V_O complex with 2 N replacing 2 neighboring O, near the a-HfO₂/a-In₂O₃ interface, distance from interface 1 into the amorphous HfO₂: 0.0 Å / HSE (remark: one site in one model; a metastable level; the defect moves or rebonds away from this site; includes a wider rearrangement of the stack; this method missed its lab check) / +1/0 CTL referenced to the VBM of amorphous In₂O₃ 2.01 eV